r2SCAN run on low-density amorphous InGaZnO4 (5.24 g/cm³), 13 O atoms (those within 4 Å of the defect) at interstitial H (charge -1; as H on metal; nearest metals In at 1.8 Å, Zn at 2.7 Å, Zn at 2.7 Å, Ga at 2.9 Å and Ga at 3.3 Å) (remark: not checked against measurements; a learned potential made the glass; usually not the lowest form at this charge; without the cell's charged background, about 0.2 eV higher per unit of positive charge) finished: mean O 1s ΔBE (initial state, same atoms, defective minus defect-free) = -0.22 eV
r2SCAN run on amorphous multicomponent oxide with In, Ga and Zn cations in a mole ratio of 1:3:2, 13 O atoms (those within 4 Å of the defect) at an O vacancy (charge 0; the missing O was bonded to 1 In, 1 Ga and 1 Zn; nearest metals Zn at 1.5 Å, Ga at 1.6 Å, In at 2.5 Å, Ga at 3.1 Å and Ga at 3.1 Å) (remark: not checked against measurements; a learned potential made the glass) finished: mean O 1s ΔBE (initial state, same atoms, defective minus defect-free) = 0.01 eV
r2SCAN run on amorphous multicomponent oxide with In, Ga and Zn cations in a mole ratio of 3:1:2, 16 non-hydroxyl O atoms (those within 4 Å of the defect) at an O vacancy holding two H (charge +2; as one H on metal and a hydroxyl; the missing O was bonded to 2 In, 1 Ga and 1 Zn; nearest metals In at 2.0 Å, In at 2.2 Å, Ga at 2.2 Å, Zn at 2.9 Å and Ga at 3.4 Å) (remark: not checked against measurements; a learned potential made the glass; without the cell's charged background, about 0.2 eV higher per unit of positive charge) finished: mean O 1s ΔBE (initial state, same atoms, defective minus defect-free) = 0.19 eV
r2SCAN run on amorphous multicomponent oxide with In, Ga and Zn cations in a mole ratio of 4:2:3, 13 non-hydroxyl O atoms (those within 4 Å of the defect) at interstitial H (charge -1; as a hydroxyl; nearest metals Zn at 2.3 Å, Ga at 2.5 Å, Zn at 2.6 Å, In at 2.8 Å and Zn at 2.9 Å) (remark: not checked against measurements; a learned potential made the glass; it may ionize in a larger cell; metals trap two of the electrons, and in HSE06 such forms are almost never as stable as charge +1; includes a lasting rearrangement of the glass; without the cell's charged background, about 0.2 eV higher per unit of positive charge) finished: mean O 1s ΔBE (initial state, same atoms, defective minus defect-free) = -0.08 eV